nickel monosilicide in Pnma, #62, Pt randomly substituted for Ni, 24% of Ni sites, equivalent to 12.0 per 100 total lattice sites by PBEsol -> typical distance from Pt to the nearest Pt 2.82 Å, typical distance from Pt to the nearest Ni 2.71 Å, typical distance from Pt to the nearest Si 2.37 Å, typical distance from Ni to the nearest Ni 2.68 Å, typical distance from Ni to the nearest Si 2.28 Å, typical distance from Si to the nearest Si 2.62 Å